monoclinic ZrO2 in P21/c, Nb on Zr's site next to a vacancy of O, charge 0, spin 1/2, on the O site with 4 Zr at a mean 2.21 Å, about C1 symmetry, nucleus: Nb with 6 O at 2.04 to 2.26 Å, part of the defect and with the most spin by HSE06 (remark: transition-metal guests' couplings missed their lab check; the orbital term is left out, and may be large) -> anisotropic hyperfine constant b of ⁹³Nb (A∥ = a + 2b) -90.3 MHz
monoclinic hafnium oxide, complex formed by a niobium-on-hafnium substitution and a zirconium-on-hafnium substitution, charge -1, spin 1, about C1 symmetry, nucleus: Nb with 7 O at 2.11 to 2.28 Å, part of the defect and with the most spin by DD-PBE0 on HSE06 geometries (remark: transition-metal guests' couplings missed their lab check; the orbital term is left out, and may be large) -> anisotropic hyperfine constant b of ⁹³Nb (A∥ = a + 2b) 26.1 MHz